crystal, system, method, remark, Gibbs energy barrier at 25 °C (largest rise from the reactants or any minimum reached first) [kJ/mol], "log10 of the Eyring rate per bond in s⁻¹ (25 °C, 1 mol/L of etchant)"
the aqueous cleavage of the Si-C bond of SiF3-CH3 (a cluster model of a low-k organosilicate) by acid hydrolysis with H3O⁺, "4 further explicit waters, etchant at 1 mol/L, associative path", ωB97M-V/C-PCM//B3LYP-D4, "this method missed its lab check; probably too high, as the hydronium must stay beside the bond", 183.5, -19.4